Computed values

When the reaction Mo((CH3)3CN)2(C2H5)Cl* → Mo((CH3)3CN)2(C2H4)Cl* + H* on Mo(110) is calculated with r²SCAN+rVV10//rev-vdW-DF2 (remark: the same calculation in rev-vdW-DF2 missed its lab check; a bond is so stretched that an adsorbate may be little more than its pieces), the activation barrier from the adsorbed reactant is 0.48 eV.
When Mo(PF₃)₆* → Mo(PF₃)₅* + PF₃* on the Si-terminated (10-11) surface of hexagonal MoSi₂ is calculated with r²SCAN+rVV10//rev-vdW-DF2 (remark: the same calculation in rev-vdW-DF2 missed its lab check), the activation barrier from the adsorbed reactant is 1.49 eV and the energy of the transition state relative to the gas-phase reactant is 0.87 eV.
We ran rev-vdW-DF2 on the surface reaction SiH₂N(C(CH₃)(NCH₃))(CH₃)(ads) → Me-amd(ads) + SiH₂(ads) on Ru(0001) (Me-amd: N,N'-dimethylacetamidinate) (remark: this method missed its lab check) and found that its activation barrier from the adsorbed reactant is 0.38 eV.
We ran optB88-vdW//rev-vdW-DF2 on H₂(ads) → 2 H(ads) on Cp-covered Rh(111) (1.3 Cp nm⁻²) (in-plane cell area 1.57 nm²) (remark: the same calculation in rev-vdW-DF2 missed its lab check on clean surfaces' barriers; it may split as it lands) and found that its activation barrier from the adsorbed reactant is 0.01 eV.
We ran RPBE//rev-vdW-DF2 on the reaction (EtCp)* → cyclo[C(CHCH3)CHCHCHCH]* + H* on Si-terminated IrSi(011) (axes b < a < c) and found that its activation barrier from the adsorbed reactant is 0.76 eV.
When the CCHCH(C)O* fragmentation step giving CCHO* + CHC* on an Ir(211) slab is calculated with rev-vdW-DF2 (remark: this method missed its lab check), the activation barrier from the adsorbed reactant is 0.63 eV.
We ran optB88-vdW//rev-vdW-DF2 on the surface reaction TiF_ad → Ti_ad + F_ad on the Al termination of γ-TiAl(110) (remark: the same calculation in rev-vdW-DF2 missed its lab check) and found that its activation barrier from the adsorbed reactant is 1.01 eV.
When AlH(CH₃)F* dissociation into AlHF* and CH₃* on the Al/Rh-terminated RhAl(110) surface is calculated with RPBE//rev-vdW-DF2, the activation barrier from the adsorbed reactant is 0.88 eV and the energy of the transition state relative to the gas-phase reactant is -1.16 eV.
When CH₄* dissociation to CH₃* + H* on Si-terminated PtSi(011) (cell axes ordered b < a < c) is calculated with RPBE//rev-vdW-DF2, the activation barrier from the adsorbed reactant is 1.44 eV and the energy of the transition state relative to the gas-phase reactant is 1.51 eV.
When the dissociation of adsorbed TiH(NH₂)Cl into adsorbed Ti(NH₂)Cl and H on the N/Ti-terminated TiN(100) surface is calculated with optB88-vdW//rev-vdW-DF2 (remark: the same calculation in rev-vdW-DF2 missed its lab check), the activation barrier from the adsorbed reactant is 1.21 eV.
We ran optB88-vdW//rev-vdW-DF2 on the reaction SiH3N(CH3)2* → SiH2N(CH3)2* + H* on Co/Si-terminated CoSi(100) precovered with 1.3 iPr-amd per nm² (1.56 nm² cell, iPr-amd: N,N'-diisopropylacetamidinate) (remark: the same calculation in rev-vdW-DF2 missed its lab check on clean surfaces' barriers; it may split as it lands) and found that its activation barrier from the adsorbed reactant is 0.08 eV.
We ran RPBE//rev-vdW-DF2 on the reaction Ni(CH2CHCH2)(Cp)* → Ni(CH2CHCH2)* + (Cp)* on Ni/Si-terminated NiSi(111) (remark: DFT didn't follow the whole path) and found that its activation barrier from the adsorbed reactant is 0.43 eV and its energy of the transition state relative to the gas-phase reactant is -0.14 eV.
We ran optB88-vdW//rev-vdW-DF2 on BN(CH₃)₂* → N(CH₃)₂* + B* on W(110) (remark: the same calculation in rev-vdW-DF2 missed its lab check) and found that its activation barrier from the adsorbed reactant is 1.30 eV.
We ran r²SCAN+rVV10//rev-vdW-DF2 on CH₃CH₂I* → CH₂CH₂I* + H* on Cu(111) (remark: the same calculation in rev-vdW-DF2 missed its lab check; a reactant or product has no intact minimum) and found that its activation barrier from the adsorbed reactant is 1.81 eV and its energy of the transition state relative to the gas-phase reactant is 0.93 eV.
When surface decomposition of HCHO* to CH₂* + O* on the Si termination of TiSi₂(111) in the C54 phase is calculated with RPBE//rev-vdW-DF2, the activation barrier from the adsorbed reactant is 0.63 eV and the energy of the transition state relative to the gas-phase reactant is -0.18 eV.
When H atom transfer from adsorbed HN(CH₃)₂ to the Si-terminated TaSi₂(10-12) surface, leaving N(CH₃)₂* is calculated with rev-vdW-DF2 (remark: this method missed its lab check), the activation barrier from the adsorbed reactant is 0.97 eV and the energy of the transition state relative to the gas-phase reactant is -0.22 eV.